Calculated properties

## pristine amorphous Al2O3, reaction Ru(EtCp)2 → Ru(EtCp)* + EtCp* (Ru(EtCp)2 = bis(ethylcyclopentadienyl)ruthenium) at a full inhibitor layer of aniline (bound by aniline → C6H6N* + H*; 2.7 per nm²), less one molecule per cell,, 1.11 nm² cell
ωB97M-V//r2SCAN+rVV10 results
remark: not checked against measurements; an unconfirmed saddle; one patch of a glass that a learned potential made
ETS relative to the separated reactants: 2.85 eV
ΔETS, inhibited minus uninhibited surface, each at its best site: 2.16 eV

## model of the native oxide film on cobalt, wurtzite CoO(0001) with bridging OH at a surface density of 5.7 nm⁻², reaction Ru(tmm)(CO)3 → C7H5O3Ru* + H* (by C-H scission; Ru(tmm)(CO)3 = tricarbonyl(trimethylenemethane)ruthenium) at a full inhibitor layer of butanethiol (bound by BuSH + OH* → C4H9S* + H2O; 5.7 per nm²), 1.40 nm² cell
optB88-vdW//r2SCAN+rVV10 results
remark: not checked against measurements; a structure isn't fully relaxed; from a constrained structure, not a true saddle; this method nearly closes the oxide's gap
ETS relative to the separated reactants: 6.04 eV
energy barrier with respect to the adsorbed state: 6.54 eV
ΔETS, inhibited minus uninhibited surface, each at its best site: 5.84 eV

## bare Ru(0001), reaction Hf(NMe2)4 → Hf(NMe2)3* + NMe2* (Hf(NMe2)4 = tetrakis(dimethylamido)hafnium) at a full inhibitor layer of CF3C2H4SH (bound by CF3C2H4SH → C3H4SF3* + ½ H2; 5.7 per nm²), 1.57 nm² cell
r2SCAN+rVV10 results
remark: not checked against measurements; a surface atom is drawn up, over an unknown barrier; from a constrained structure, not a true saddle; the inhibitors move aside, over an unknown barrier
ETS relative to the separated reactants: 6.59 eV
energy barrier with respect to the adsorbed state: 7.12 eV
ΔETS, inhibited minus uninhibited surface, each at its best site: 9.78 eV

## clean TiN (100) facet, reaction Ru(chd)(CO)3 → C9H7O3Ru* + H* (by C-H scission, on the surface's metal atoms; Ru(chd)(CO)3 = tricarbonyl(1,3-cyclohexadiene)ruthenium) at a full inhibitor layer of aniline (bound by aniline → C6H6N* + ½ H2; 4.5 per nm²), 1.78 nm² cell
optB88-vdW//r2SCAN+rVV10 results
remark: not checked against measurements; from a constrained structure, not a true saddle
ETS relative to the separated reactants: 4.35 eV
energy barrier with respect to the adsorbed state: 4.97 eV
ΔETS, inhibited minus uninhibited surface, each at its best site: 4.51 eV

## amorphous HfO2 with 6.7 OH per nm², reaction O-H* + HfCp(OMe)3 → O-Hf(OMe)3* + CpH (HfCp(OMe)3 = (cyclopentadienyl)trimethoxohafnium) at a full inhibitor layer of aniline (bound by aniline + OH* → C6H6N* + H2O; 4.2 per nm²), 1.19 nm² cell
rev-vdW-DF2//r2SCAN+rVV10 results
remark: not checked against measurements; from a constrained structure, not a true saddle; one patch of a glass that a learned potential made
ETS relative to the separated reactants: 3.13 eV
energy barrier with respect to the adsorbed state: 3.71 eV
ΔETS, inhibited minus uninhibited surface, each at its best site: 4.41 eV

## bare Cu(111), reaction HfCp(NMe2)3 → Hf(C5H5)(NMe2)2* + NMe2* (HfCp(NMe2)3 = (cyclopentadienyl)tris(dimethylamido)hafnium) at a full inhibitor layer of octylphosphonic acid (bound by OctPO3H2 → PC8H18O3* + ½ H2; 5.4 per nm²), less one molecule per cell,, 1.48 nm² cell
rev-vdW-DF2//r2SCAN+rVV10 results
remark: not checked against measurements; a surface atom is drawn up, over an unknown barrier; from a constrained structure, not a true saddle; the inhibitors move aside, over an unknown barrier; the reference layer relaxed to a lower form
ETS relative to the separated reactants: 4.40 eV
energy barrier with respect to the adsorbed state: 4.94 eV
ΔETS, inhibited minus uninhibited surface, each at its best site: 4.60 eV

## pristine W(110), reaction SiH3(NSi2H6) → SiH3* + NSi2H6* at a full inhibitor layer of aniline (bound by aniline → C6H6N* + ½ H2; 2.7 per nm²), 1.48 nm² cell
rev-vdW-DF2//r2SCAN+rVV10 results
remark: not checked against measurements; an unconfirmed saddle; other bonds change too; the true top may be higher
ETS relative to the separated reactants: -0.80 eV
ΔETS, inhibited minus uninhibited surface, each at its best site: 4.65 eV

## a-SiO2 (4.1 OH/nm²), reaction O-H* + Si(NCO)4 → O-Si(NCO)3* + HNCO at a full inhibitor layer of (dimethylamino)trimethylsilane (bound by SiMe3(NMe2) + H* → SiC3H9* + C2H7N; 2.8 per nm²), 1.45 nm² cell
r2SCAN+rVV10 results
remark: not checked against measurements; one patch of a glass that a learned potential made; the slab has a lower form
ETS relative to the separated reactants: 1.90 eV
energy barrier with respect to the adsorbed state: 2.69 eV
ΔETS, inhibited minus uninhibited surface, each at its best site: 1.67 eV
reaction energy before product desorption, relative to the separated reactants: -0.12 eV
energy of the separated products relative to the separated reactants: 0.30 eV